Cu4SiP8 [I41/a], (110) surface, ending in Cu over P, Cu and P, from the bulk band edges by HSE06 hybrid DFT -> electron affinity (EA) 3.80 eV
TeSe2 [R-3m], (0001) surface, ending in Se over Te, from the bulk band edges by HSE06 hybrid DFT -> electron affinity (EA) 5.28 eV